Calculated properties

## KSnAs (P63mc)
HSE06+D3 results
net magnetization: 0.0 Bohr magnetons per atom

## moncheite (PtTe2)
vdW-DF3-opt2 results
net magnetization: 0.0 Bohr magnetons per atom

## KLaMo2O8 (C2/c)
HSE06 hybrid DFT results
net magnetization: 0.0 Bohr magnetons per atom

## Mg6PdIn3 (P4/mmm)
r2SCAN+rVV10 results
net magnetization: 0.0 Bohr magnetons per atom